[r²SCAN] Ga2Al2P3Sb (R3m), +4.5% shear strain between [0001] and [1-100] (remark: without LO-TO splitting): highest phonon wavenumber at q = 0 (without LO–TO splitting) = 446 1/cm
[MS2] In4NSb3 (Amm2): density of electronic states g(E) within roughly 0.2 eV on either side of the Fermi level = 0.295 states/eV per atom